* (0001)-oriented wurtzite Al0.67Sc0.33N between shorted (111)-oriented iridium electrodes, 8 cation planes thick, ordered alloy with zigzag chains of the rarer cation, fcc Ir strained to fit the film, abrupt single-domain model, polarized from bottom to top, with one N moved from the film's outermost layer into the electrode at the top interface, one per 55 Å², neutral cell: LDA on r2SCAN+rVV10 geometries (remark: not checked against measurements) film-to-electrode N transfer energy ΔE 2.91 eV